Calculated properties

Calculations on an unsupported (111) nanosheet of 5 cation layers taken from the cubic P-43m polymorph of HfO2 (4 H2O adsorbed on each surface per 44 Å² cell) with r²SCAN+rVV10 (remark: not checked against measurements; the film left that phase as it relaxed, and what it became depends on the search; some molecules are loosely bound and turn easily; sensitive to the arrangement of H) yield a mean d(cation–OH) for OH bonded to 3 cations on the face with lower E_vac of 2.28 Å, an average Bader charge of OH bridging 3 cations on the termination with the lower vacuum level of -0.69 e and an average net Bader charge of H2O with 1 cation neighbor at the lower-vacuum-level surface of -0.02 e.